Relaxed structures from a DFT study of these cases:
- a Si dangling bond (backed by two Si and one O) with B in place of the Si near the interface of Al2O3 on Si(001)
- a Si dangling bond (backed by two Si and one O) near the interface of Al2O3 on Si(001)

They can include metastable forms and reference structures, such as a clean host or a free molecule. Learned potentials proposed many of the starting structures, and made any amorphous part.

A periodic cell (Al54BH3O93Si103, charge -2), relaxed in r2SCAN:
254
Lattice="10.8885 0 0 0 10.8885 0 0.0498 0.3116 31.9149" pbc="T T T"
O 1.446 4.234 0.052
O 4.036 7.09 0.118
Si 0.235 5.292 0.549
Si 6.005 10.429 0.515
Si 8.367 2.58 0.568
Si 5.106 5.916 0.552
Si 10.7 0.446 0.707
Si 2.559 3.188 0.732
Si 3.044 8.248 0.741
Si 7.738 8.764 0.672
Si 1.385 6.956 1.838
Si 6.873 1.335 1.865
Si 9.562 4.165 1.901
Si 6.803 6.97 1.867
Si 9.502 9.701 1.911
Si 1.428 1.55 1.994
Si 4.11 4.342 2.011
Si 4.314 9.676 2.026
Si 5.519 2.837 3.181
Si 8.206 5.593 3.192
Si 0.04 8.313 3.204
Si 2.848 0.156 3.263
Si 2.714 5.66 3.345
Si 8.216 0.14 3.378
Si 0.004 2.857 3.354
Si 5.544 8.265 3.404
Si 4.163 1.536 4.636
Si 6.862 4.217 4.58
Si 9.562 6.959 4.598
Si 1.425 9.674 4.588
Si 9.571 1.503 4.727
Si 1.387 4.248 4.68
Si 4.113 6.956 4.718
Si 6.889 9.642 4.739
Si 0.082 0.128 6
Si 5.497 0.163 6.019
Si 2.78 2.872 5.999
Si 8.2 2.892 6.015
Si 0.027 5.62 6.005
Si 5.503 5.561 5.99
Si 2.757 8.338 6.017
Si 8.256 8.281 6.046
Si 1.427 1.498 7.373
Si 6.857 1.52 7.391
Si 4.143 4.22 7.367
Si 9.572 4.248 7.378
Si 6.865 6.923 7.382
Si 1.408 6.966 7.379
Si 4.126 9.686 7.382
Si 9.619 9.665 7.379
Si 2.772 0.143 8.747
Si 8.248 0.15 8.718
Si 0.05 2.863 8.716
Si 5.488 2.871 8.737
Si 2.787 5.593 8.711
Si 0.07 8.321 8.747
Si 5.498 8.306 8.721
Si 8.229 5.593 8.756
Si 4.141 1.496 10.093
Si 9.586 1.509 10.117
Si 1.417 4.231 10.071
Si 6.861 4.226 10.1
Si 4.148 6.937 10.101
Si 9.591 6.982 10.106
Si 1.411 9.674 10.13
Si 6.885 9.671 10.078
Si 5.546 0.171 11.423
Si 2.759 2.845 11.419
Si 0.083 5.618 11.422
Si 2.776 8.284 11.448
Si 0.048 0.148 11.492
Si 8.188 2.853 11.463
Si 5.554 5.614 11.466
Si 8.222 8.318 11.468
Si 4.181 4.179 12.725
Si 9.552 4.287 12.733
Si 4.2 9.656 12.721
Si 1.417 1.517 12.839
Si 1.438 6.924 12.849
Si 6.843 1.508 12.892
Si 6.916 6.965 12.892
Si 9.539 9.688 12.871
Si 10.859 2.937 14.054
Si 2.903 5.532 14.08
Si 2.874 10.989 14.059
Si 5.481 2.904 14.222
Si 8.267 5.569 14.248
Si 10.901 8.281 14.17
Si 5.515 8.358 14.165
Si 8.168 0.156 14.295
Si 1.462 4.186 15.358
Si 1.491 9.638 15.373
Si 9.511 1.67 15.537
Si 4.312 6.823 15.465
Si 4.105 1.482 15.559
Si 6.776 4.305 15.642
Si 9.605 6.949 15.679
Si 6.766 9.68 15.715
Si 0.49 0.586 16.39
B 6.017 6.072 16.355
Si 2.153 2.276 16.544
Si 2.724 8.085 16.621
Si 0.526 5.808 16.73
Si 7.956 2.754 17.027
Si 7.947 8.078 17.007
Si 5.598 0.437 17.069
O 6.808 6.833 17.193
O 1.59 6.998 17.212
O 6.957 1.408 17.521
H 0.168 0.309 17.828
O 3.56 8.775 17.816
O 2.178 2.373 18.222
O 0.379 5.043 18.185
O 8.427 8.681 18.435
O 8.343 3.321 18.479
O 5.216 0.357 18.737
Al 1.598 0.857 19.224
Al 1.034 3.629 19.194
O 1.482 10.034 19.306
Al 7.005 0.896 19.384
Al 3.724 8.277 19.446
O 5.453 7.662 19.545
O 8.769 0.596 19.589
O 2.464 4.686 19.55
O 0.335 2.054 19.677
O 5.34 4.756 19.664
Al 1.144 6.058 19.686
O 7.904 5.614 19.826
Al 6.235 6.166 19.928
Al 8.625 9.63 19.929
O 2.244 7.474 20.01
Al 7.673 3.771 20.102
O 10.677 7.216 20.068
O 6.581 2.32 20.29
Al 0.849 8.778 20.348
O 6.906 10.19 20.383
Al 4.425 11.079 20.391
O 2.886 1.047 20.471
Al 3.883 4.443 20.497
Al 9.826 1.589 20.604
O 0.264 4.69 20.553
Al 9.107 6.637 20.664
O 4.277 9.386 20.721
O 10.151 9.621 20.81
Al 6.027 8.695 20.965
O 8.07 8.103 21.091
O 9.073 3.129 21.155
O 4.131 3.059 21.575
O 6.083 6.619 21.717
O 5.199 0.749 21.905
O 10.595 0.934 22.041
Al 2.824 1.904 22.016
Al 5.842 2.512 22.021
O 6.919 4.068 22.02
O 3.398 5.498 21.96
Al 10.425 4.446 22.114
O 1.367 9.206 22.113
O 9.068 5.696 22.203
O 1.527 3.109 22.356
Al 10.638 10.037 22.509
Al 4.644 6.467 22.703
O 6.209 9.127 22.741
O 7.355 1.673 22.878
Al 8.32 3.119 22.944
Al 2.172 4.647 22.934
Al 8.208 8.446 22.881
Al 6.66 10.929 22.861
O 0.714 5.603 23.041
Al 7.218 5.58 23.055
O 9.992 8.301 23.186
O 8.347 10.22 23.245
O 2.183 0.9 23.309
O 3.977 7.952 23.26
O 10.067 3.185 23.43
Al 2.426 8.762 23.398
Al 0.439 1.833 23.474
O 5.284 2.741 23.942
O 5.482 5.577 23.944
Al 10.907 6.987 23.937
O 7.644 7.145 23.94
O 10.76 10.808 24.243
O 7.943 4.351 24.284
Al 4.985 9.177 24.259
O 2.988 4.142 24.398
O 5.728 10.834 24.474
O 1.467 7.833 24.57
Al 4.748 4.218 24.677
O 3.196 9.756 24.713
Al 9.137 10.484 24.827
Al 2.137 0.45 25.065
Al 5.076 1.431 25.065
O 1.042 2.07 25.269
O 10.249 6.151 25.346
Al 8.867 5.052 25.574
Al 7.397 7.674 25.63
O 5.71 8.294 25.641
O 3.446 1.581 25.681
O 8.549 9.045 25.69
Al 2.321 3.17 25.83
O 8.551 0.609 26.175
Al 2.005 8.447 26.187
O 7.722 6.095 26.433
O 1.442 10.23 26.437
O 5.878 2.021 26.547
O 4.493 4.348 26.462
O 1.852 4.919 26.528
O 9.866 4.214 26.8
O 3.473 7.442 26.756
Al 0.282 5.742 26.9
Al 3.392 5.705 27.052
Al 7.354 1.375 27.172
O 0.799 7.521 27.167
Al 5.192 8.114 27.416
Al 8.226 9.754 27.352
O 2.74 2.899 27.726
Al 4.73 2.87 27.666
O 7.253 8.286 27.674
Al 0.419 10.857 27.756
O 9.935 9.723 27.942
Al 9.677 2.976 27.998
O 7.963 2.648 28.178
Al 7.62 6.585 28.164
O 7.052 10.889 28.209
O 10.618 1.516 28.338
O 5.657 6.542 28.259
O 4.692 9.43 28.379
O 9.442 6.886 28.525
Al 10.644 8.134 28.47
O 0.52 5.226 28.666
O 4.438 1.358 28.768
O 3.32 5.281 28.834
Al 2.707 1.549 28.949
O 5.605 3.783 28.945
Al 1.91 4.196 28.878
O 1.81 10.944 28.94
Al 5.459 10.755 29.134
O 7.966 5.223 29.288
Al 5.003 5.405 29.423
Al 7.285 3.637 29.539
Al 9.822 5.41 29.625
O 9.914 3.519 29.679
O 1.647 2.697 29.887
O 0.574 8.603 29.859
Al 10.85 2.08 30.207
Al 1.411 9.949 30.394
O 5.713 10.918 30.848
O 0.409 0.436 31.046
O 5.52 5.557 31.039
O 7.548 3.162 31.157
O 10.316 6.012 31.167
H 8.204 8.702 31.197
O 2.63 9.597 31.506
H 3.412 2.873 31.555
O 9.793 1.99 31.88

A periodic cell (Al54BH3O93Si103, charge -1, net moment 1 μB), relaxed in r2SCAN:
254
Lattice="10.8885 0 0 0 10.8885 0 0.0498 0.3116 31.9149" pbc="T T T"
O 1.445 4.235 0.052
O 4.033 7.092 0.118
Si 0.234 5.292 0.54
Si 5.105 5.918 0.541
Si 6.003 10.429 0.505
Si 8.367 2.581 0.558
Si 10.699 0.445 0.693
Si 2.56 3.186 0.718
Si 3.04 8.251 0.732
Si 7.737 8.764 0.659
Si 1.383 6.958 1.828
Si 6.869 1.337 1.856
Si 9.561 4.166 1.892
Si 6.803 6.971 1.857
Si 9.498 9.7 1.899
Si 1.429 1.549 1.981
Si 4.108 4.34 1.998
Si 4.311 9.677 2.016
Si 5.52 2.84 3.174
Si 8.205 5.592 3.186
Si 0.038 8.316 3.196
Si 2.845 0.156 3.257
Si 0.007 2.858 3.345
Si 2.714 5.659 3.334
Si 8.211 0.139 3.369
Si 5.543 8.268 3.394
Si 4.161 1.538 4.625
Si 6.861 4.218 4.574
Si 9.562 6.959 4.588
Si 1.423 9.674 4.58
Si 9.57 1.502 4.712
Si 1.388 4.248 4.669
Si 4.112 6.957 4.705
Si 6.886 9.642 4.73
Si 0.079 0.127 5.995
Si 5.497 0.161 6.015
Si 2.777 2.875 5.995
Si 8.199 2.893 6.01
Si 0.028 5.616 5.999
Si 5.501 5.561 5.986
Si 2.756 8.338 6.011
Si 8.253 8.284 6.041
Si 1.424 1.499 7.367
Si 6.857 1.521 7.385
Si 4.141 4.222 7.362
Si 9.57 4.248 7.372
Si 6.862 6.924 7.376
Si 1.407 6.965 7.373
Si 4.123 9.686 7.376
Si 9.616 9.666 7.374
Si 2.769 0.142 8.745
Si 8.245 0.149 8.718
Si 0.048 2.865 8.716
Si 5.487 2.874 8.735
Si 2.786 5.592 8.712
Si 0.067 8.323 8.744
Si 5.496 8.309 8.72
Si 8.226 5.592 8.752
Si 4.138 1.498 10.088
Si 9.583 1.509 10.115
Si 1.416 4.231 10.069
Si 6.859 4.227 10.099
Si 4.148 6.938 10.098
Si 9.59 6.98 10.101
Si 1.409 9.672 10.127
Si 6.881 9.672 10.077
Si 5.54 0.171 11.424
Si 2.759 2.847 11.42
Si 0.078 5.616 11.423
Si 2.774 8.286 11.45
Si 0.045 0.144 11.493
Si 8.186 2.854 11.464
Si 5.55 5.613 11.469
Si 8.221 8.318 11.467
Si 4.178 4.179 12.727
Si 9.547 4.287 12.735
Si 4.196 9.657 12.723
Si 1.414 1.517 12.836
Si 1.433 6.924 12.847
Si 6.84 1.506 12.89
Si 6.913 6.967 12.89
Si 9.535 9.686 12.87
Si 10.854 2.936 14.063
Si 2.897 5.529 14.085
Si 2.87 10.991 14.068
Si 5.477 2.904 14.225
Si 10.897 8.28 14.174
Si 5.514 8.364 14.169
Si 8.164 0.151 14.294
Si 8.266 5.568 14.251
Si 1.457 4.186 15.364
Si 1.483 9.641 15.376
Si 9.506 1.663 15.537
Si 4.303 6.829 15.463
Si 4.104 1.482 15.566
Si 6.777 4.297 15.647
Si 9.605 6.947 15.682
Si 6.764 9.684 15.722
Si 0.482 0.586 16.402
B 6.007 6.066 16.362
Si 2.154 2.278 16.561
Si 2.723 8.093 16.63
Si 0.522 5.806 16.741
Si 7.958 2.752 17.042
Si 7.951 8.082 17.009
Si 5.595 0.439 17.086
O 6.808 6.836 17.166
O 1.587 7.002 17.194
O 6.955 1.409 17.521
H 0.16 0.309 17.836
O 3.565 8.777 17.818
O 2.179 2.367 18.232
O 0.384 5.042 18.19
O 8.433 8.681 18.433
O 8.35 3.324 18.485
O 5.209 0.36 18.742
Al 1.027 3.63 19.214
Al 1.602 0.857 19.25
O 1.48 10.035 19.296
Al 7.007 0.892 19.398
Al 3.735 8.269 19.45
O 5.464 7.66 19.536
O 8.77 0.595 19.59
O 2.459 4.681 19.562
O 0.333 2.051 19.68
O 5.33 4.761 19.66
Al 1.145 6.056 19.708
O 7.904 5.613 19.829
Al 6.233 6.161 19.942
Al 8.627 9.626 19.934
O 2.247 7.473 20.003
Al 7.678 3.772 20.117
O 10.68 7.216 20.073
O 6.583 2.323 20.29
Al 0.851 8.78 20.349
O 6.906 10.182 20.371
Al 4.426 11.072 20.405
O 2.888 1.042 20.486
Al 3.882 4.442 20.507
Al 9.825 1.585 20.613
O 0.253 4.69 20.557
Al 9.109 6.632 20.672
O 4.283 9.378 20.723
O 10.155 9.624 20.808
Al 6.034 8.686 20.97
O 8.074 8.103 21.092
O 9.075 3.124 21.162
O 4.134 3.057 21.577
O 6.079 6.629 21.719
O 5.209 0.746 21.908
O 10.603 0.931 22.043
Al 2.823 1.911 22.026
Al 5.844 2.512 22.027
O 6.921 4.071 22.019
O 3.399 5.5 21.965
Al 10.431 4.442 22.127
O 1.372 9.208 22.111
O 9.069 5.691 22.208
O 1.526 3.117 22.356
Al 10.641 10.035 22.512
Al 4.644 6.468 22.71
O 6.217 9.129 22.743
O 7.358 1.674 22.88
Al 2.174 4.65 22.943
Al 8.21 8.448 22.885
Al 6.665 10.93 22.872
Al 8.323 3.119 22.953
O 0.716 5.607 23.042
Al 7.221 5.579 23.064
O 9.995 8.302 23.184
O 8.354 10.222 23.245
O 2.183 0.905 23.315
O 3.98 7.955 23.263
O 10.069 3.18 23.438
Al 2.429 8.766 23.4
Al 0.437 1.825 23.486
O 5.286 2.74 23.942
O 5.486 5.575 23.945
Al 10.909 6.991 23.941
O 7.647 7.145 23.942
O 10.762 10.811 24.244
O 7.944 4.35 24.288
Al 4.988 9.178 24.263
O 2.99 4.143 24.404
O 5.735 10.834 24.479
O 1.47 7.838 24.571
Al 4.751 4.217 24.68
O 3.203 9.762 24.71
Al 9.14 10.484 24.83
Al 2.146 0.449 25.069
Al 5.08 1.431 25.066
O 1.044 2.067 25.277
O 10.252 6.152 25.347
Al 8.869 5.055 25.576
Al 7.399 7.675 25.632
O 5.713 8.294 25.642
O 3.451 1.582 25.683
O 8.553 9.045 25.691
Al 2.323 3.167 25.833
O 8.558 0.609 26.179
Al 2.006 8.445 26.19
O 7.723 6.095 26.434
O 1.446 10.228 26.435
O 5.882 2.023 26.546
O 4.497 4.349 26.464
O 1.853 4.915 26.539
O 9.868 4.218 26.801
O 3.475 7.442 26.755
Al 0.282 5.743 26.903
Al 3.396 5.707 27.051
Al 7.357 1.373 27.171
O 0.802 7.521 27.172
Al 5.193 8.114 27.415
Al 8.23 9.754 27.354
O 2.743 2.896 27.723
Al 4.733 2.869 27.664
O 7.255 8.288 27.675
Al 0.418 10.861 27.746
O 9.94 9.724 27.946
Al 9.677 2.978 27.994
O 7.965 2.647 28.177
Al 7.621 6.587 28.164
O 7.054 10.889 28.209
O 10.621 1.519 28.335
O 5.659 6.543 28.258
O 4.69 9.427 28.382
O 9.442 6.887 28.527
Al 10.646 8.134 28.473
O 0.518 5.225 28.669
O 4.44 1.357 28.766
O 3.322 5.281 28.834
Al 2.71 1.547 28.944
O 5.606 3.781 28.946
Al 1.911 4.196 28.862
O 1.808 10.944 28.936
Al 5.46 10.755 29.126
O 7.965 5.224 29.289
Al 5.004 5.404 29.416
Al 7.287 3.637 29.533
Al 9.82 5.411 29.621
O 9.911 3.516 29.681
O 1.651 2.699 29.884
O 0.572 8.594 29.87
Al 10.856 2.08 30.191
Al 1.41 9.947 30.383
O 5.71 10.919 30.844
O 0.404 0.436 31.038
O 5.521 5.558 31.035
O 7.543 3.163 31.155
O 10.307 6.012 31.168
H 8.205 8.699 31.187
H 3.417 2.871 31.546
O 2.624 9.607 31.508
O 9.791 1.99 31.885

A periodic cell (Al54BH3O93Si103, charge +1, net moment 1 μB), relaxed in r2SCAN:
254
Lattice="10.8885 0 0 0 10.8885 0 0.0498 0.3116 31.9149" pbc="T T T"
O 1.449 4.244 0.042
O 4.028 7.096 0.111
Si 8.364 2.582 0.542
Si 0.233 5.295 0.522
Si 5.1 5.922 0.524
Si 6 10.432 0.486
Si 7.733 8.764 0.635
Si 10.692 0.444 0.673
Si 2.561 3.188 0.694
Si 3.035 8.258 0.713
Si 6.863 1.34 1.838
Si 1.378 6.962 1.807
Si 6.8 6.975 1.835
Si 9.56 4.167 1.872
Si 9.491 9.699 1.879
Si 1.427 1.551 1.956
Si 4.103 4.343 1.981
Si 4.309 9.681 1.998
Si 2.84 0.159 3.233
Si 5.514 2.842 3.152
Si 8.202 5.594 3.162
Si 0.032 8.318 3.173
Si 8.205 0.139 3.346
Si 0.005 2.859 3.321
Si 2.707 5.663 3.312
Si 5.54 8.27 3.373
Si 6.856 4.22 4.546
Si 4.155 1.541 4.598
Si 1.382 4.249 4.643
Si 9.557 6.96 4.561
Si 1.417 9.676 4.551
Si 9.566 1.502 4.682
Si 4.107 6.96 4.677
Si 6.881 9.644 4.705
Si 0.072 0.128 5.971
Si 5.489 0.161 5.992
Si 2.771 2.878 5.972
Si 8.195 2.894 5.984
Si 0.021 5.616 5.976
Si 5.495 5.562 5.963
Si 2.749 8.341 5.987
Si 8.247 8.286 6.019
Si 1.416 1.501 7.338
Si 4.133 4.224 7.335
Si 9.562 4.248 7.344
Si 6.854 6.926 7.347
Si 1.4 6.967 7.343
Si 4.116 9.687 7.349
Si 9.61 9.668 7.347
Si 6.851 1.522 7.354
Si 2.76 0.143 8.726
Si 8.236 0.149 8.699
Si 0.038 2.866 8.699
Si 5.48 2.877 8.717
Si 2.779 5.594 8.694
Si 8.218 5.591 8.733
Si 0.06 8.324 8.725
Si 5.489 8.312 8.702
Si 1.409 4.231 10.044
Si 4.128 1.501 10.062
Si 9.573 1.508 10.09
Si 6.851 4.229 10.076
Si 4.141 6.941 10.074
Si 9.583 6.978 10.073
Si 1.401 9.673 10.102
Si 6.871 9.676 10.053
Si 5.527 0.169 11.416
Si 2.753 2.852 11.412
Si 0.064 5.612 11.412
Si 2.768 8.289 11.444
Si 0.032 0.141 11.484
Si 8.177 2.855 11.458
Si 5.536 5.61 11.464
Si 8.216 8.324 11.454
Si 4.171 4.176 12.722
Si 9.537 4.285 12.723
Si 4.185 9.66 12.714
Si 1.405 1.516 12.814
Si 1.42 6.923 12.826
Si 6.827 1.506 12.872
Si 6.905 6.971 12.865
Si 9.525 9.688 12.857
Si 10.84 2.933 14.078
Si 2.88 5.522 14.094
Si 2.86 10.993 14.083
Si 5.461 2.903 14.237
Si 10.888 8.279 14.175
Si 5.511 8.373 14.179
Si 8.15 0.146 14.292
Si 8.261 5.567 14.253
Si 1.446 4.178 15.372
Si 4.281 6.836 15.45
Si 1.459 9.653 15.373
Si 9.487 1.653 15.53
Si 4.092 1.482 15.578
Si 6.778 4.287 15.644
Si 9.6 6.944 15.672
Si 6.75 9.7 15.727
Si 0.448 0.577 16.434
B 5.992 6.069 16.375
Si 2.14 2.272 16.599
Si 2.713 8.111 16.646
Si 0.514 5.805 16.756
Si 7.959 8.099 17.013
Si 5.58 0.45 17.128
Si 7.952 2.748 17.077
O 6.804 6.855 17.112
O 1.574 7.013 17.146
O 6.944 1.415 17.523
O 3.577 8.775 17.817
H 0.103 0.287 17.851
O 0.387 5.042 18.188
O 2.18 2.357 18.253
O 8.451 8.69 18.418
O 8.363 3.339 18.494
O 5.186 0.372 18.759
Al 1.602 0.862 19.304
Al 0.992 3.64 19.257
O 1.479 10.042 19.267
Al 7.002 0.883 19.444
O 5.486 7.66 19.515
Al 3.757 8.255 19.456
O 8.764 0.597 19.595
O 2.427 4.675 19.599
O 5.291 4.785 19.644
O 0.314 2.048 19.674
O 7.899 5.613 19.837
Al 1.139 6.061 19.756
Al 8.63 9.617 19.947
Al 6.225 6.154 19.972
O 2.25 7.478 19.979
O 10.681 7.229 20.08
Al 7.696 3.774 20.155
O 6.583 2.338 20.289
O 6.903 10.158 20.343
Al 0.857 8.795 20.351
Al 4.411 11.066 20.446
O 2.876 1.039 20.528
Al 3.87 4.45 20.527
O 0.189 4.71 20.548
Al 9.82 1.574 20.634
Al 9.123 6.612 20.698
O 4.287 9.365 20.727
O 10.166 9.64 20.799
Al 6.044 8.669 20.983
O 8.09 8.099 21.093
O 9.081 3.111 21.18
O 4.131 3.058 21.583
O 6.068 6.658 21.72
O 5.238 0.742 21.906
O 10.623 0.931 22.044
Al 2.788 1.956 22.045
Al 5.843 2.518 22.044
O 6.922 4.082 22.016
O 3.401 5.517 21.972
O 1.381 9.222 22.106
Al 10.46 4.423 22.159
O 9.075 5.672 22.227
O 1.5 3.175 22.32
Al 10.638 10.036 22.517
Al 4.645 6.48 22.729
O 6.231 9.138 22.746
O 7.365 1.681 22.882
Al 8.212 8.452 22.895
Al 6.677 10.937 22.893
Al 8.329 3.123 22.973
Al 2.179 4.675 22.962
O 0.722 5.63 23.04
Al 7.23 5.578 23.086
O 10.001 8.31 23.179
O 8.368 10.231 23.234
O 2.166 0.954 23.335
O 3.984 7.966 23.27
Al 2.436 8.784 23.405
Al 0.408 1.787 23.541
O 10.072 3.166 23.466
O 5.291 2.743 23.938
O 5.492 5.571 23.944
O 7.65 7.148 23.946
Al 10.913 7.006 23.953
O 10.749 10.835 24.245
O 7.943 4.348 24.298
Al 4.991 9.192 24.27
O 2.993 4.131 24.402
O 5.757 10.842 24.491
O 1.472 7.862 24.576
Al 4.755 4.216 24.688
O 3.224 9.805 24.677
Al 9.132 10.495 24.834
Al 2.177 0.462 25.086
Al 5.095 1.439 25.074
O 1.045 2.06 25.316
O 10.253 6.158 25.348
Al 8.869 5.061 25.584
Al 7.397 7.681 25.641
O 5.71 8.297 25.641
O 3.468 1.599 25.695
O 8.549 9.053 25.684
Al 2.321 3.177 25.848
O 8.564 0.619 26.182
Al 1.994 8.437 26.21
O 7.72 6.098 26.435
O 1.459 10.225 26.427
O 5.892 2.038 26.547
O 4.492 4.355 26.466
O 1.851 4.925 26.529
O 9.87 4.227 26.805
O 3.47 7.448 26.754
Al 0.28 5.743 26.908
Al 3.39 5.712 27.054
Al 7.361 1.379 27.174
O 0.794 7.52 27.182
Al 5.188 8.118 27.413
Al 8.231 9.758 27.354
O 2.737 2.905 27.73
Al 4.731 2.871 27.661
O 7.256 8.291 27.669
Al 0.418 10.868 27.727
O 9.945 9.728 27.942
Al 9.678 2.982 27.991
O 7.968 2.65 28.18
Al 7.617 6.59 28.164
O 7.053 10.892 28.206
O 10.624 1.524 28.329
O 5.658 6.548 28.256
O 4.683 9.428 28.381
O 9.437 6.889 28.528
Al 10.64 8.137 28.482
O 0.518 5.224 28.674
O 4.437 1.359 28.758
O 3.318 5.289 28.837
Al 2.708 1.547 28.938
O 5.601 3.782 28.945
Al 1.913 4.198 28.875
O 1.802 10.945 28.926
Al 5.457 10.759 29.111
O 7.961 5.226 29.291
Al 5.003 5.405 29.407
Al 7.282 3.639 29.526
Al 9.814 5.41 29.613
O 9.91 3.516 29.683
O 1.655 2.695 29.895
O 0.565 8.585 29.885
Al 10.858 2.076 30.169
Al 1.405 9.946 30.367
O 5.703 10.924 30.835
O 0.395 0.434 31.027
O 5.519 5.557 31.029
O 7.53 3.166 31.153
O 10.293 6.015 31.166
H 8.206 8.695 31.168
H 3.43 2.874 31.535
O 2.617 9.625 31.506
O 9.783 1.989 31.885
